Calculated properties

1. amorphous InGaZnO4 of low density (4.75 g/cm³), O atom (neighbours Zn at 1.94 Å (which has 4 O), In at 2.04 Å (5 O), In at 2.20 Å (3 O); 3.68 Å from the defect) at an O vacancy holding one H (charge -1; as H on metal; the missing O was bonded to 2 In and 1 Ga; nearest metals Ga at 1.7 Å, In at 1.9 Å, Ga at 3.3 Å, Zn at 3.6 Å and In at 3.7 Å): LAK on r²SCAN geometries (remark: such values missed their lab check; a learned potential made the glass; it may ionize in a larger cell; metals trap two of the electrons, and in HSE06 such forms are almost never as stable as charge +1; the sign means little, as η is near 1) quadrupole coupling C_Q of ¹⁷O -5.22 MHz, field-gradient asymmetry η 0.99